Calculated properties

LAK on r²SCAN geometries run on amorphous InGaZnO4, Zn atom (bonded to 5 O; 2.93 Å from the defect) at an O vacancy (charge 0; the missing O was bonded to 1 In and 2 Ga; nearest metals Ga at 1.6 Å, Ga at 1.8 Å, In at 2.3 Å, Zn at 2.9 Å and Zn at 3.0 Å) (remark: such values missed their lab check; a learned potential made the glass) finished: ⁶⁷Zn quadrupolar coupling constant C_Q = -15.2 MHz